DFT results

crystal; space group; case; functional; remark; result
Hf4IrZn3; Pmmm, #47; point defect V_{Hf}^× (next to 6 Hf, 4 Ir and 4 Zn), 32-atom host supercell, chemical potentials taken from the elemental phases; PET-OMAD-S (machine-learned potential); -; formation energy 1.55 eV
InAlB2N4; Pm, #6; point defect V_{B}^× (site 1 of 2), 32-atom host supercell, chemical potentials taken from the elemental phases; LDA; doubtful: it includes the strain energy of another functional's geometry; formation energy 7.02 eV
TaPt3S4Se4; P3m1; neutral Se vacancy (site 4 of 4), 36-atom cell, from the pure elements; rVV10; -; formation energy 1.55 eV
D022 TaPd3; -; point defect Nb_{Ta}, 1 out of 9; PBEsol; -; density of states within about 0.4 eV of the Fermi level 0.403 states/eV per atom
K2NiF4-type K2CoF4; -; -; PET-OMat-S (machine-learned potential); -; volume 16.1 Å³/atom
Pt2PdNi3; P3m1, #156; (11-20) slab, 8.0 Å thick layer; PBEsol; -; surface energy 2.27 J/m2
BaScAuTe3; P2_1/m, #11; (110) slab, 11.5 Å thick layer; PBEsol; -; ionization energy 4.21 eV
Cu2ZnHg3B2Se8; C2; -; r²SCAN; doubtful: the gap is so narrow that the bands may be inverted; mean electron effective mass 0.05 m_e
SrAgAl3Ga3; P4mm, #99; -; PBEsol; -; volume 20.0 Å³/atom
HgZn2S3; Cm, #8; point defect As_{S} (next to 2 Hg and 2 Zn), 1 out of 15; LDA; doubtful: the moment doesn't fit the electron count, so bands are partly filled on this k-mesh; "calculated widest gap near the Fermi level 0.602 eV; calculated gap between filled and empty levels 0.000 eV"
V3WB8; P6/mmm, #191; -; MACE-MPA-0 (machine-learned potential); -; bulk modulus 324 GPa
Cd2HgSe2Te; P3m1, #156; -; LDA; -; calculated gap between filled and empty levels 0.000 eV
Cu8In; I4/mmm, #139; (100) slab, 7.8 Å thick layer; BEEF-vdW; -; calculated band gap 0.00 eV
YLuS3; Cmcm, #63; -; r²SCAN; -; formation energy -2.39 eV/atom
Hf2SiGe; P4/mmm, #123; -; r²SCAN-L; -; volume 19.5 Å³/atom
TaFeSi; Pnma, #62; (100) slab, 12.2 Å thick layer; r²SCAN; doubtful; work function 4.79 eV
L12 AgCu3; Pm-3m; (111) surface, 6.4 Å film; r²SCAN; -; "mean distance to the nearest neighbour 2.572 Å; distance between the film's outermost nuclei 4.469 Å; shortest distance between two atoms 2.548 Å"
Ga3AlP2Sb2; Pm; -; PBEsol; -; volume 24.0 Å³/atom
RbMnSe2; I-4m2, #119; point defect V_{Rb}^×, 36-atom host supercell, chemical potentials taken from the elemental phases; PET-OMat-S (machine-learned potential); -; formation energy 2.13 eV
CeCr2CSi2; P4/mmm, #123; point defect Cr_{Si}^×, 24-atom host supercell, chemical potentials taken from the elemental phases; r²SCAN; -; formation energy 2.41 eV
SrCa2Au3; P4/mmm, #123; (101) slab, 6.9 Å thick layer; r²SCAN+SOC; -; density of states within about 0.2 eV of the Fermi level 0.494 states/eV per atom
GaAl2Sb3; P2, #3; point defect Zn_{Ga}, 1 out of 4; PBEsol; -; substitution energy 0.49 eV
NbVMo8Si6; C2, #5; point defect Nb_{Mo}^×, 32-atom host supercell, chemical potentials taken from the elemental phases; PET-OMat-S (machine-learned potential); -; formation energy -0.36 eV
Mg4Sn3GeN8; P1; -; PET-OMAD-S (machine-learned potential); -; volume 13.4 Å³/atom